Simulation summary

We ran B2GP-PLYP-D3(BJ)//ωB97X-D3(BJ) on gaseous Fe(CO)3(thf)⁺ (quartet, cation of: tricarbonyl(tetrahydrofuran)iron) (remark: a ground state's spin is unsure) and found that its electronic energy of the doublet relative to the quartet is -0.03 eV.